HSE06 predicts that YZn4Ga2 (space group Cmmm, #65) (at 5 GPa) has a theoretical E_gap of 0.00 eV. HSE06 gives Y2TaNbSn2 (space group P-4m2, #115) (+4.5% shear strain between [110] and [001]) a theoretical E_gap of 0.00 eV. DD-RSH-CAM predicts that C6H2Cl4 (space group P2_1/c, #14) has a theoretical E_gap of 6.07 eV. PBEsol+DMFT gives 1T''-VTe2 a theoretical E_gap of 0.00 eV. PBEsol0 gives Sr2ScAuO6 (space group Fm-3m, #225) a theoretical E_gap of 3.93 eV. HSE06 gives Mg2CdZnS4 (space group P1, #1) a theoretical E_gap of 3.24 eV. DSH predicts that C6H8N2 (space group P21/c) (at 4.5 GPa) has a theoretical E_gap of 5.16 eV. HSE06 predicts that Hf4Pd2AgAu5 (space group I4mm, #107) (I4mm order with 40% unlike pairs) has a theoretical E_gap of 0.00 eV. HSE06 gives Sr2MnNbO6 (space group Fm-3m, #225) (started as I4/mmm) (remark: doubtful: the cell's symmetry or starting geometry may have kept it from a lower structure) a theoretical E_gap of 0.00 eV. BEEF-vdW gives IrCo2AgAl4 (space group C2/m) (R-3m order) a theoretical E_gap of 0.00 eV. HSE03 gives Sc2Bi2TeSe (space group P4mm) (-1% biaxial strain in the (100) plane) a theoretical E_gap of 0.00 eV. HSE06 gives NbNiSi3 (space group Cmmm, #65) (+0.8% uniaxial strain along [001]) a theoretical E_gap of 0.00 eV.